At the HSE06@PBE level, a (010) slab of monoclinic GaAlAs2 (Cm, no. 8) (8.0 Å film) shows a computed band gap of 2.26 eV. According to r2SCAN, a nanosheet of Ta2Sn4S10TeSe has a computed band gap of 0.00 eV.